Formula	Space group	Theory	Result
yttrium sesquicarbide (Y2C3)	C2/m	r2SCAN	E_form -0.37 eV atom⁻¹
NiGe2O5	Pmn21	r2SCAN+U	E_form -1.71 eV atom⁻¹
ZrSi6	Cmcm	r2SCAN	atomic volume 19.4 Å³/atom
Cu5NiAl6Se10S2	Pmm2	r2SCAN	mass per unit volume 4.61 g cm⁻³; cohesion energy 3.95 eV atom⁻¹; electronic DOS g(EF) 0.077 per eV per atom